First-principles data

With DFT (PBEsol), we obtain for the (11-20) surface of rhombohedral ZnInAsSe in R3m, #160 (d_slab = 8.3 Å) an electron affinity (EA) of 4.02 eV.
With DFT (PBEsol), we obtain for the (100) surface of orthorhombic ordered Ga0.2Al0.8P0.8As0.2 in Imm2, #44 (d_slab = 3.9 Å) an electron affinity (EA) of 3.81 eV.
Calculations on the (100) surface of Ca2SnO4 in Pbam (8.6 Å film) with SG4 yield an electron affinity (EA) of 3.58 eV.
With r2SCAN+D3(BJ), we obtain for the (010) surface of monoclinic AgCdGaTe3 in Cm, #8 (d_slab = 8.9 Å) an electron affinity (EA) of 3.65 eV.
With DFT (r2SCAN), we obtain for the (001) surface of orthorhombic Rb2TlBr3 in Immm, #71 (d_slab = 14.3 Å) an electron affinity (EA) of 1.00 eV.
Calculations on the (100) surface of orthorhombic Ag2GeSTe2 in Cmc21, #36 (d_slab = 13.0 Å) with DFT (PBEsol) yield an electron affinity (EA) of 4.50 eV.
With HISS, we obtain for the (010) surface of double perovskite La2NiRuO6 (d_slab = 5.6 Å) (remark: doubtful: the run may have ended in a false, metastable or unconverged electronic or spin state) an electron affinity (EA) of 3.25 eV.
Calculations on the (11-20) surface of Sc2Te3 in R-3 (3.5 Å film) with DFT (PBEsol) yield an electron affinity (EA) of 4.17 eV.
Calculations on a neutral At vacancy (next to 1 Mg and 2 Sn) in a sheet of MgSnAt4 (36-atom cell) with rMS-RPBEl yield an electron affinity (EA) of 3.86 eV.
Calculations on the (110) surface of TiSnS4 in Imma (5.0 Å film) with DFT (r2SCAN) yield an electron affinity (EA) of 5.08 eV.
With DFT (PBEsol), we obtain for the (11-20) surface of trigonal Ba2SrSb2 in P-3m1, #164 (d_slab = 8.6 Å) an electron affinity (EA) of 2.64 eV.
With DFT (r2SCAN), we obtain for the (010) surface of orthorhombic ScAuSnS2Se in Cmcm, #63 (d_slab = 7.0 Å) an electron affinity (EA) of 3.68 eV.
With hybrid DFT (HSE06), we obtain for the (11-20) surface of trigonal SrInAlGe2 in P3m1, #156 (d_slab = 4.4 Å) an electron affinity (EA) of 3.40 eV.
With DFT (PBEsol), we obtain for a sheet of indium(II) telluride an electron affinity (EA) of 3.94 eV.
Calculations on a sheet of monoclinic Sb6S4Te5 in C2/m, #12 (1-layer) with DFT (LDA) yield an electron affinity (EA) of 4.78 eV.
With DFT (LDA), we obtain for the (11-20) surface of MgCd3STe3 in R3m (8.9 Å film) an electron affinity (EA) of 4.01 eV.